Simulation summary

zinc nickel sulfide (ZnNi3S4) (#215) by PBEsol => lattice constant a 5.010 Å, density 4.883 g/cm^3, average nearest-neighbour interatomic distance 2.236 Å